Crystal; Space group; Theory; Remark; Formation energy per atom [eV per atom]
Sn3Se2Te4; No. 187; hybrid DFT (HSE06); doubtful: it includes the strain energy of another functional's geometry; 0.0